| Crystal | Symmetry | Case | Theory | Remark | Substitution energy [eV] |
|---|---|---|---|---|---|
| MgPt2In | P4/mmm, no. 123 | silver at the platinum position (AgPt), 1/16 substitution | MS-PBEl | doubtful: it includes the strain energy of another functional's geometry | 1.33 |
| Hf8Al2C3N3 | P-3m1, no. 164 | arsenic at the nitrogen position (AsN) (site 2 of 2), 1/9 substitution | r²SCAN | doubtful | 4.22 |
| hexagonal diamond Si | P63/mmc | Au substituting for Si, 1 in 48 | SevenNet-l3i5 (machine-learned potential) | - | 0.45 |
| Y8BTe4Se3 | R-3m, no. 166 | phosphorus at the tellurium position (PTe) (site 1 of 2), 1/8 substitution | r2SCAN+SOC | doubtful: it includes the strain energy of another functional's geometry | 0.90 |